Computed values

| crystal | system | functional | remark | result |
|---|---|---|---|---|
| amorphous Al2O3 with 7.2 OH per nm² | C atom (bonded to 2 H, N and C; one of 6 alike) of intact adsorbed Ta(NtBu)(NEt2)3, coverage 0.45 per nm² | PBEsol ΔSCF on r2SCAN+rVV10 geometries | not checked against measurements; one small patch, and a learned potential made the glass; the surface is metastable, as it has a lower form; at best metastable, as a reacted form is lower | core-level C 1s binding-energy shift (relative to C bonded to 2 H, N and C in gaseous Ta(NtBu)(NEt2)3, a mean over 6 such atoms) -0.87 eV |
| hydroxylated monoclinic HfO2(-111), with 2.3 terminal OH, 2.3 bridging OH and 2.3 H2O per nm² | C atom (bonded to O and 2 C, and to O of the surface) of intact adsorbed hexafluoroacetylacetone (enol), coverage 0.76 per nm² | HSE06 ΔSCF on r2SCAN+rVV10 geometries | not checked against measurements; at best metastable, as a reacted form is lower; a bond of the surface opens | C 1s ΔBE (ref. C in gas-phase hfacH, bonded to O and 2 C, bonds to non-H atoms 1.31, 1.36 and 1.52 Å) -0.90 eV |
| bare (111)-oriented iridium surface | C atom (in C4H10AlO; bonded to 3 H and Al) of the adsorbed product of the step AlMe2(OiPr) → AlMe(OiPr)* + Me*, 0.98 nm⁻² coverage | r2SCAN ΔSCF on r2SCAN+rVV10 geometries | not checked against measurements; the product may have lower forms | ΔBE (C 1s, adsorbate-free surface WF added) vs. C bonded to 3 H and Al in the gas-phase DMAI monomer, AlMe2(OiPr) -0.98 eV; initial-state part of the C 1s shift (relative to C bonded to 3 H and Al in gaseous AlMe2(OiPr), after adding the adsorbate-free surface's work function) 1.00 eV; final-state (screening) part of the C 1s shift (relative to C bonded to 3 H and Al in gaseous AlMe2(OiPr), after adding the adsorbate-free surface's work function) -1.98 eV |
| a-SiO2 with OH coverage of 4.1 nm⁻² | C atom (in C5H5Zr; bonded to H, 2 C and Zr; one of 5 alike) of the adsorbed product of the step O-H* + (O)2Zr(C5H5)(NMe2)* → (O)3Zr(C5H5)* + HNMe2 (earlier: ZrCp(NMe2)3 binds at O-H and loses NMe2 as HNMe2, then the grafted group loses NMe2 as HNMe2 to another O-H), 0.69 nm⁻² coverage | r2SCAN ΔSCF on r2SCAN+rVV10 geometries | not checked against measurements; one small patch, and a learned potential made the glass; the surface is metastable, as it has a lower form; the product may have lower forms | core-level C 1s binding-energy shift relative to C bonded to H, 2 C and Zr in gaseous ZrCp(NMe2)3 0.71 eV; initial-state part of the C 1s shift (relative to C bonded to H, 2 C and Zr in gaseous ZrCp(NMe2)3) 1.08 eV; final-state (screening) part of the C 1s shift (relative to C bonded to H, 2 C and Zr in gaseous ZrCp(NMe2)3) -0.37 eV |
| SiO2 on polar 4H-SiC surfaces | C atom (bonded to 1 B at 1.66 Å and 3 Si at 1.88 to 1.98 Å; bonded to the added B; 1.3 Å into the 4H-SiC from the interface at the Si face (0001) of 4H-SiC) at a Si dangling bond (backed by three C) with B in place of the Si (charge 0; 1.2 Å into the 4H-SiC from the interface at the Si face (0001) of 4H-SiC) in a stack | HSE06 ΔSCF | atoms' shifts narrowly missed their lab check; one small model of the interface | ΔBE (C 1s, same atom, with defect minus without) 0.33 eV |
| 4H-SiC | complex of substitutional Al on the Si site and an interstitial F atom, 4H polytype, charge 0, on the Si site with 4 C at 1.88 to 1.89 Å, atom: C with 1 F at 1.46 Å and 3 Si at 1.86 to 1.88 Å, 1.5 Å from the defect | r2SCAN ΔSCF | such values missed their lab check | C 1s core-level shift relative to the same site in the perfect crystal 2.11 eV; C 1s XPS chemical shift vs. the mean of all carbon sites in the defect-free crystal 2.13 eV; initial-state component of the carbon 1s XPS chemical shift, referenced to the same crystallographic site in the defect-free host 1.82 eV; final-state term of the C 1s CLS (referenced to the equivalent site in the defect-free bulk) 0.29 eV |
| pristine β-Ga2O3(010) | C atom (in C4H10AlO; bonded to 3 H and C; 2.6 Å above the adsorbate-free surface's top heavy atom) of reacted AlMe2(OiPr) (split into C4H10AlO (on Ga and O) and CH3 (on Ga)), 0.73 nm⁻² coverage | r2SCAN ΔSCF on r2SCAN+rVV10 geometries | not checked against measurements; the surface is metastable, as it has a lower form; other products may be lower | C 1s ΔBE relative to C bound to 3 H and C in gas-phase DMAI 0.02 eV; initial-state part of the C 1s shift (relative to C bonded to 3 H and C in gaseous AlMe2(OiPr)) 1.09 eV; core-hole screening contribution to the C 1s shift relative to C bonded to 3 H and C in gaseous dimethylaluminium isopropoxide -1.07 eV |
| pristine (101) facet of anatase TiO2 | C atom (bonded to 3 H and C; one of 4 alike) of intact adsorbed SiH3(NiPr2), 0.86 nm⁻² coverage | PBEsol ΔSCF on r2SCAN+rVV10 geometries | not checked against measurements | ΔBE(C 1s) vs. C bonded to 3 H and C in SiH3(NiPr2)(g) -0.25 eV |
| clean Cu2O(111) surface | C atom (bonded to 3 H and C) of intact adsorbed acetic acid, 0.81 nm⁻² coverage | PBEsol ΔSCF on r2SCAN+rVV10 geometries | not checked against measurements; another termination may be more stable; the surface is metastable, as it has a lower form; includes a rearrangement of the slab; less sure, as electrons probably drifted into a level that the hole pulls down | ΔBE(C 1s) vs. C bonded to 3 H and C in AcOH(g) -0.48 eV |
| ZrO2(-111) (monoclinic, clean surface) | C atom (bonded to 3 H and N; C-N 1.47 Å; one of 9 alike) of intact adsorbed Ta(NMe2)5, 0.75 nm⁻² coverage | r2SCAN ΔSCF on r2SCAN+rVV10 geometries | not checked against measurements; partly dissociated, with a bond stretched by over 18% | C 1s XPS binding-energy shift relative to C bonded to 3 H and N in gas-phase pentakis(dimethylamino)tantalum -0.36 eV; initial-state part of the C 1s shift (relative to C bonded to 3 H and N in gaseous Ta(NMe2)5) 0.91 eV; final-state (screening) part of the C 1s shift (relative to C bonded to 3 H and N in gaseous Ta(NMe2)5) -1.27 eV |